- *AlBrI → *AlI + *Br on Al3Ta(110) (Al-terminated): rev-vdW-DF2 Al-Br distance in the transition state (breaking bond) 3.35 Å, magnitude of the transition state's imaginary frequency (rigid slab) 46 cm-1, zero-point correction to the forward barrier -0.01 eV